Task: estimate the HSE result for interstitial Ti in wurtzite GaN (P63mc) (charge +1, spin 3/2, about C3v symmetry, nucleus: Ga with 4 N at 1.94 to 1.95 Å, 5.63 Å from the atom with the most spin, mean of 3 alike) (remark: the ground state is unsure).
Answer: ⁶⁹Ga nuclear quadrupole coupling eQV_zz/h 2.38 MHz, quadrupolar asymmetry parameter ηQ 0.71 and local spin population from Voronoi analysis 0.001 electrons

Q: What does HSE give for a pair made of an oxygen vacancy defect and substitutional nitrogen on the oxygen site in beta-gallium(III) oxide (charge +2, spin 1/2, on the O site with 4 Ga at a mean 2.01 Å and the O site with 3 Ga at a mean 1.87 Å, about C1 symmetry, nucleus: Ga with 4 O at 1.85 to 2.08 Å and 1 N at 1.93 Å, 1.93 Å from the atom with the most spin)?
A: The ⁶⁹Ga nuclear quadrupole coupling eQV_zz/h is 29.1 MHz, the quadrupolar asymmetry parameter ηQ is 0.77, the local spin population from Voronoi analysis is -0.003 electrons, the s-projected spin magnetization within the atom's PAW sphere is -0.007 electrons, the spin-up minus spin-down p occupation in the atom's PAW sphere is -0.007 electrons and the d-projected spin magnetization within the atom's PAW sphere is 0.006 electrons.